Simulation summary

r²SCAN+rVV10 predicts that NF3 on the unpassivated, Ti-terminated (111) surface of TiN (adsorbed without dissociation, 1.08/nm²) (remark: the slab's magnetism is unchecked; the slab's magnetism is probably much exaggerated; at best metastable, as a reacted form is lower in r2SCAN+rVV10) has a shortest N_ads–Ti_surf bond distance of 2.24 Å and a largest change in F-N bond length on adsorption of 0.029 Å.